Simulation summary

PdGe (F-43m, No. 216)
functional: AM05
density of states within about 0.2 eV of the Fermi level: 0.469 states/eV per atom
mean Fermi velocity: 9.111 10⁵ m/s